First-principles data

[DD-PBE0 on HSE06 geometries] alpha-Al2O3 (space group R-3c, no. 167), Au incorporated on the Al sublattice, q = +1, S = 1/2, approximately C1 symmetry: net unpaired spin on all aluminum atoms combined = -0.01 electrons, net unpaired spin on all gold atoms combined = 0.42 electrons, net unpaired spin on all oxygen atoms combined = 0.59 electrons
[HSE] wurtzite AlN (space group P6_3mc, no. 186), Mg incorporated on the Al sublattice next to Ti incorporated on the Al sublattice, spin-1/2 center with charge +1, near-Cs symmetry: net unpaired spin on all aluminum atoms combined = -0.01 electrons, net unpaired spin on all magnesium atoms combined = 0.03 electrons, net unpaired spin on all nitrogen atoms combined = 0.98 electrons, net unpaired spin on all titanium atoms combined = 0.00 electrons